Q: What does r²SCAN with HSE06 band edges give for the Ni_In defect in bixbyite In2O3 in Ia-3 (8a site, 6-fold coordinated by O, average neighbour distance 2.18 Å, with elemental reservoirs) (remark: not checked against measurements)?
A: The energy of defect formation with the Fermi level at the gap centre is 2.43 eV and the equilibrium charge state for a mid-gap Fermi level is 1 e.

Task: estimate the HSE06 on r²SCAN geometries result for a Ga atom (bonded to 5 O at 1.91 to 1.98 Å) in In-Ga-Zn oxide (amorphous, 2:2:1 metal atomic ratio) (defect-free, melt-quenched sample 4) (remark: such values missed their lab check; a learned potential made the glass).
Answer: nuclear quadrupole coupling constant C_Q of ⁷¹Ga -15.2 MHz

Q: What does r²SCAN+rVV10 give for a polar o-phase (Pca21) ZrO2 (111) film with 5 layers of metal ions and vacuum on both sides (c-axis polarization, 46 Å² cell, 4 H2O added to each surface, 1 H⁺ relocated from the positively poled to the negatively poled surface) (remark: not checked against measurements)?
A: The mean cation–O bond length for 3-coordinate O on the positively polarized surface is 2.14 Å, the ⟨q_Bader⟩ of O_3c at the positive polar surface is -1.31 e, the mean cation–O bond length for 4-coordinate O on the positively polarized surface is 2.20 Å, the ⟨q_Bader⟩ of O_4c at the positive polar surface is -1.34 e, the avg. OH–cation bond length (OH bound to 1 cation, positive polar face) is 2.12 Å and the mean atoms-in-molecules (AIM) charge of OH linked to 1 cation on the positively poled face is -0.70 e.

Q: What does DD-PBE0 on HSE06 geometries give for Al on Si's site next to Al on Si's site in α-quartz SiO2 in P3221 (charge -1, spin 1/2, about C1 symmetry, nucleus: Al with 4 O at 1.70 to 1.81 Å, part of the defect, 1.81 Å from the atom with the most spin)?
A: The aluminum-27 nuclear quadrupole coupling eQV_zz/h is 10.2 MHz and the spin-up minus spin-down electron count in the atom's Voronoi cell is -0.004 electrons.

Q: What does HSE06 on r²SCAN geometries give for an O atom (bonded to 2 In and 1 Zn at 2.01 to 2.17 Å) in In-Ga-Zn oxide (amorphous, 10:1:1 metal atomic ratio) (defect-free, melt-quenched sample 2) (remark: such values missed their lab check; a learned potential made the glass)?
A: The electric quadrupole coupling constant C_Q of the O-17 nucleus is 3.38 MHz.

Task: estimate the scalar-relativistic PBE0 result for an isolated pair of neutral Zr and Ta atoms (lowest electronic state found, spin-unrestricted) (remark: unlike r2SCAN's).
Answer: net unpaired electron count at an internuclear distance of 1.8 Å 3 and net unpaired electron count at an internuclear distance of 2 Å 3

Task: estimate the binary-encounter-Bethe (BEB) theory on Hartree-Fock orbitals with an ωB97M-V threshold result for gaseous Mo(NH2) (name: amidomolybdenum) (remark: not checked against measurements; Hartree-Fock's electronic state may differ from DFT's; a structure keeps a stray imaginary mode).
Answer: total electron ionization cross section at 8 eV 0.288 Å², total electron ionization cross section at 10 eV 0.925 Å², total electron ionization cross section at 12 eV 1.84 Å², total electron ionization cross section at 15 eV 3.20 Å², total electron ionization cross section at 20 eV 5.11 Å² and total electron ionization cross section at 30 eV 7.28 Å²

Task: estimate the HSE06 result for the N_O-H_i associate in monoclinic HfO2 in P21/c (3-fold Hf-coordinated O site, mean distance 2.08 Å, total magnetic moment 1 μB for q = +3 and 0 μB for q = +2, metastable configuration for q = +3) (remark: it has rearranged away from the named sites; one charge is never the lowest (negative U); the pair isn't bound at some charges).
Answer: offset ΔQ of the potential energy curve minima for charge states +3 and +2 2.66 amu^½ Å and largest atomic displacement between the +3 and +2 charge states 0.17 Å

Task: estimate the B3LYP-D4/C-PCM result for the first transition state in the aqueous cleavage of the Si-O bond of Si(OH)3-OSiH3 (a cluster model of SiO2) by H2O2 (keeping its O-O bond) (3 further explicit waters, etchant at 1 mol/L, associative path; at this point: Si-O forms and H transfer).
Answer: r(Si–O_leaving) 1.709 Å, magnitude of the imaginary frequency ν‡ 470 cm-1, length of the forming Si–O bond 1.959 Å and angle between the forming bond and the leaving-group bond 176 degrees

Task: estimate the rev-vdW-DF2 result for the reaction Ru(EtCp)2* + H* → Ru(EtCp)* + EtCpH* on Ru(10-15) (EtCpH: 1-ethylcyclopentadiene) (remark: this method puts whole depositions too far uphill).
Answer: reaction energy relative to isolated adsorbed species, without coadsorbate interactions -2.00 eV

Task: estimate the r²SCAN with HSE06 band edges result for Zr on Ta's site in B-Ta2O5 in C2/c (remark: this method missed its lab check).
Answer: highest stable charge state 1 e and lowest thermodynamically stable charge state -1 e

Task: estimate the r²SCAN+rVV10 result for tricarbonyl(2,3-dimethylbutadiene)ruthenium adsorbed on Si0.5Ge0.5(100)-(2×1), with one H on each dimer atom (molecular adsorption, coverage 0.82 nm⁻²) (remark: one random arrangement of the alloy).
Answer: nearest nonbonded approach of adsorbate Ru to surface H 3.15 Å